{"formula": "the reaction CH2C* → CH2* + C* on Si-terminated C54-TiSi2(111)", "xc": "rev-vdW-DF2", "C-C distance in the transition state (breaking bond) [Å]": 2.17, "magnitude of the transition state's imaginary frequency (rigid slab) [cm-1]": 394, "net Bader charge on the adsorbate in the transition state [e]": -2.67, "zero-point correction to the forward barrier [eV]": -0.08}
{"formula": "reaction CCHCHC* → CHCHC* + C* on Al-terminated θ-CuAl2(001)", "xc": "rev-vdW-DF2", "C-C distance in the transition state (breaking bond) [Å]": 2.19, "magnitude of the transition state's imaginary frequency (rigid slab) [cm-1]": 309, "net Bader charge on the adsorbate in the transition state [e]": -4.60, "zero-point correction to the forward barrier [eV]": -0.07}